According to PET-OMAD-S (machine-learned potential), Ru3ZrSi2 (space group P-3m1) has a vt (polycrystal) of 3.424 km/s and a Debye temperature ΘD from the average sound velocity of 475.5 K.